[r2SCAN+D3(BJ)] InGaS2Se (space group Cmc2_1, #36): formation enthalpy = -0.83 eV/atom
[r²SCAN] Ga8N3P3Sb2 (space group P1, #1), carbon substitutional on nitrogen (C_{N}) (site 3 of 3), site fraction 1/6: DOS near EF (about ±0.4 eV) = 0.064 states/eV per atom